When a shorted capacitor of wurtzite Al0.67Sc0.33N (0001) between Mo(110) electrodes (8 cation planes thick, ordered alloy with zigzag chains of the rarer cation, at -1% biaxial strain, bcc Mo strained to fit the film, abrupt single-domain model, at the interface that the polarization points toward) is calculated with r²SCAN+rVV10 (remark: not checked against measurements; the electrode is strained by up to 5.3%; the film reconstructed here), the areal density of N(film)–Mo(electrode) contacts is 3.7 per nm², the minimum d(N–Mo) across the interface (film N, electrode Mo) is 2.30 angstrom, the mean contact distance d(N_film–Mo_electrode) is 2.40 angstrom, the areal density of Al(film)–Mo(electrode) contacts is 19.7 per nm², the minimum d(Al–Mo) across the interface (film Al, electrode Mo) is 2.60 angstrom and the mean contact distance d(Al_film–Mo_electrode) is 2.99 angstrom.